r²SCAN+rVV10 gives the (120) surface of MgGa2GeN4 in Pmn21 an E_surf of 2.08 J/m². DFT-r2SCAN predicts that the (31-1) surface of HfTeO5 in Cc (remark: may be polar) has an E_surf of 1.30 J/m².